Computed values

ψ-Au3In2
functional: DFT-r2SCAN
bandwidth of hyperbolic dispersion: 0.00 eV
mean ε2 over 800–2500 nm (interband only, no Drude term): 41

Ag5Br4Cl2 (space group No. 12)
functional: r2SCAN+rVV10
bandwidth of hyperbolic dispersion: 0.01 eV
mean ε2 over 800–2500 nm (interband only, no Drude term): 2.8

LaRhAl3 (space group No. 107)
functional: DFT-r2SCAN
bandwidth of hyperbolic dispersion: 0.00 eV
mean ε2 over 800–2500 nm (interband only, no Drude term): 43

Sr2PdCu4Ge3 (space group No. 115)
functional: DFT-r2SCAN
bandwidth of hyperbolic dispersion: 0.00 eV
mean ε2 over 800–2500 nm (interband only, no Drude term): 29

SrAgGa2 (space group No. 166)
functional: DFT-r2SCAN
bandwidth of hyperbolic dispersion: 0.00 eV
mean ε2 over 800–2500 nm (interband only, no Drude term): 30

Ag3Zn2Al (space group No. 123)
functional: DFT-r2SCAN
bandwidth of hyperbolic dispersion: 0.00 eV
mean ε2 over 800–2500 nm (interband only, no Drude term): 13

La2Ni4AlSn3 (space group No. 115)
functional: DFT-r2SCAN
bandwidth of hyperbolic dispersion: 0.00 eV
mean ε2 over 800–2500 nm (interband only, no Drude term): 25

RhPt2Al3 (space group No. 123)
functional: DFT-r2SCAN
bandwidth of hyperbolic dispersion: 0.00 eV
mean ε2 over 800–2500 nm (interband only, no Drude term): 30

V5Mo4Zn (space group No. 123)
functional: DFT-r2SCAN
bandwidth of hyperbolic dispersion: 0.00 eV
mean ε2 over 800–2500 nm (interband only, no Drude term): 64

ZrTi2Cu (space group No. 123)
functional: DFT-r2SCAN
bandwidth of hyperbolic dispersion: 0.00 eV
mean ε2 over 800–2500 nm (interband only, no Drude term): 54

SrLaTe2 (space group P-3m1)
functional: r2SCAN+rVV10
bandwidth of hyperbolic dispersion: 0.26 eV
mean ε2 over 800–2500 nm (interband only, no Drude term): 12

ScBC (space group No. 71)
functional: DFT-r2SCAN
bandwidth of hyperbolic dispersion: 0.00 eV
mean ε2 over 800–2500 nm (interband only, no Drude term): 34